Simulation summary

PBE gives hcp iron (P6_3/mmc) (remark: doubtful) a bulk modulus B_0 of 291 GPa. When Fe (Im-3m) is measured, the bulk modulus is 160 GPa (approximate value).
PET-OMat-S (machine-learned potential) predicts that orthorhombic Co9Fe (Amm2) has a bulk modulus B_0 of 104 GPa.
MACE-MPA-0 (machine-learned potential) predicts that rhombohedral ordered Hf0.4Zr0.6C (R-3m) has a bulk modulus B_0 of 277 GPa.
SevenNet-0 (machine-learned potential) gives BaSrIrO4 (I4mm) a bulk modulus B_0 of 109 GPa.